DFT results

Y$_{4}$PTeS$_{2}$ (P2/m) was studied in r²SCAN, where its nearest neighbours (Y–S) equals 2.71 Å, its nearest neighbours (Y–P) equals 2.80 Å and its nearest neighbours (Y–Te) equals 3.02 Å.
Within r²SCAN, Hf$_{3}$Pt$_{12}$Cu (P4/mmm) is found to have a nearest neighbours (Pt–Cu) of 2.75 Å, a nearest neighbours (Pt–Pt) of 2.75 Å and a nearest neighbours (Hf–Pt) of 2.76 Å.
AgF (P63/mmc) was studied in r²SCAN, where its nearest neighbours (Ag–F) equals 2.38 Å.
MnFeGa (Pnma) was studied in r²SCAN, where its nearest neighbours (Fe–Ga) equals 2.43 Å and its nearest neighbours (Mn–Fe) equals 2.58 Å.
Within r2SCAN+rVV10, SrHgI$_{2}$ (R-3m) is found to have a nearest neighbours (Sr–I) of 3.27 Å and a nearest neighbours (Hg–I) of 3.95 Å.
Within r²SCAN, NiRuGa2 (Fm-3m) is found to have a nearest neighbours (Ni–Ga) of 2.55 Å and a nearest neighbours (Ru–Ga) of 2.55 Å.
Within r²SCAN, Ba$_{2}$PtInO$_{6}$ (Fm-3m) is found to have a nearest neighbours (Pt–O) of 1.99 Å, a nearest neighbours (In–O) of 2.13 Å and a nearest neighbours (Ba–O) of 2.91 Å.
Within r²SCAN, Ba$_{3}$LaMg$_{4}$ (P4/mmm) is found to have a nearest neighbours (La–Mg) of 3.48 Å and a nearest neighbours (Ba–Mg) of 3.75 Å.
Co$_{6}$Ga$_{5}$ (C2/m) was studied in r²SCAN, where its nearest neighbours (Co–Co) equals 2.39 Å and its nearest neighbours (Co–Ga) equals 2.40 Å.
Sr$_{6}$Ge$_{2}$N (P2$_{1}$/c) was studied in r²SCAN, where its nearest neighbours (Sr–N) equals 2.55 Å and its nearest neighbours (Sr–Ge) equals 3.17 Å.
La6AlTe5 (C2/m) was studied in r2SCAN+rVV10, where its nearest neighbours (La–Al) equals 3.12 Å and its nearest neighbours (La–Te) equals 3.23 Å.
Within r²SCAN, Au6GeBi2 (P-3m1) is found to have a nearest neighbours (Au–Ge) of 2.61 Å and a nearest neighbours (Au–Bi) of 3.16 Å.
Within r2SCAN+U+rVV10, NH$_{4}$MnPO$_{4}$·H$_{2}$O (Pnma) is found to have a nearest neighbours (H–O) of 0.98 Å, a nearest neighbours (N–H) of 1.03 Å, a nearest neighbours (P–O) of 1.52 Å and a nearest neighbours (Mn–O) of 2.11 Å.
Sc$_{2}$V$_{3}$Si$_{4}$ (P4$_{1}$2$_{1}$2) was studied in r²SCAN, where its nearest neighbours (Si–Si) equals 2.40 Å, its nearest neighbours (V–Si) equals 2.42 Å and its nearest neighbours (Sc–Si) equals 2.66 Å.
Within r2SCAN+rVV10, Cs$_{2}$SnPoSe$_{2}$ (C2/m) is found to have a nearest neighbours (Sn–Se) of 2.48 Å, a nearest neighbours (Sn–Po) of 2.79 Å and a nearest neighbours (Cs–Se) of 3.49 Å.
Within r2SCAN+U, Cs$_{2}$Pu$_{3}$O$_{8}$(TeO$_{3}$)$_{2}$ (P-1) is found to have a nearest neighbours (Pu–O) of 1.77 Å, a nearest neighbours (Te–O) of 1.86 Å and a nearest neighbours (Cs–O) of 3.02 Å.